DFT results

According to r2SCAN meta-GGA, Ti4CP2 [Pbam] has a dNN(Ti–C) of 2.03 Å and a dNN(Ti–P) of 2.45 Å.